At the r²SCAN+D3(BJ) level, triclinic C12H16Cl2AuN4O2 (P-1) shows an average volume per atom of 10.0 Å^3/atom.